Q: What does r²SCAN give for Ca5Ga6O14 (space group Cmc2_1) (600 K)?
A: The frequency at 50% cumulative lattice thermal conductivity is 48 cm^-1 and the frequency at 90% cumulative lattice thermal conductivity is 222 cm^-1.

Q: What does r²SCAN+rVV10 give for CaCuMnTe3 (space group P2_1/m) (300 K)?
A: The frequency at 50% cumulative lattice thermal conductivity is 31 cm^-1 and the frequency at 90% cumulative lattice thermal conductivity is 78 cm^-1.

Q: What does r²SCAN give for BaSiTeO6 (space group P312) (300 K)?
A: The frequency at 50% cumulative lattice thermal conductivity is 77 cm^-1 and the frequency at 90% cumulative lattice thermal conductivity is 212 cm^-1.

Q: What does r²SCAN+U give for NiAlCrO4 (space group P4_122) (600 K)?
A: The frequency at 50% cumulative lattice thermal conductivity is 89 cm^-1 and the frequency at 90% cumulative lattice thermal conductivity is 162 cm^-1.

Q: What does r²SCAN+rVV10 give for Cd2TeSe (space group R3m) (at 300 K)?
A: The frequency at 50% cumulative lattice thermal conductivity is 25 cm^-1 and the frequency at 90% cumulative lattice thermal conductivity is 67 cm^-1.

Q: What does r²SCAN give for Zn2GeAs4 (space group Pnma) (600 K)?
A: The frequency at 50% cumulative lattice thermal conductivity is 36 cm^-1 and the frequency at 90% cumulative lattice thermal conductivity is 80 cm^-1.

Q: What does r²SCAN give for HgCd5O6 (space group C2/m) (300 K)?
A: The frequency at 50% cumulative lattice thermal conductivity is 46 cm^-1 and the frequency at 90% cumulative lattice thermal conductivity is 206 cm^-1.

Q: What does r²SCAN give for MnV4Se8 (space group F-43m) (300 K)?
A: The frequency at 50% cumulative lattice thermal conductivity is 40 cm^-1 and the frequency at 90% cumulative lattice thermal conductivity is 70 cm^-1.

Task: estimate the r²SCAN result for BaY2O4 (space group Cmcm) (at 600 K).
Answer: frequency at 50% cumulative lattice thermal conductivity 66 cm^-1 and frequency at 90% cumulative lattice thermal conductivity 188 cm^-1

Task: estimate the r²SCAN result for Ca2CuRuO6 (space group P2_1/c) (300 K).
Answer: frequency at 50% cumulative lattice thermal conductivity 81 cm^-1 and frequency at 90% cumulative lattice thermal conductivity 202 cm^-1

Task: estimate the r²SCAN+U result for iron orthogermanate (Fe2GeO4) (space group I4_1/a) (600 K).
Answer: frequency at 50% cumulative lattice thermal conductivity 87 cm^-1 and frequency at 90% cumulative lattice thermal conductivity 214 cm^-1

Task: estimate the r²SCAN result for PdPt4S8 (space group R-3m) (300 K).
Answer: frequency at 50% cumulative lattice thermal conductivity 49 cm^-1 and frequency at 90% cumulative lattice thermal conductivity 169 cm^-1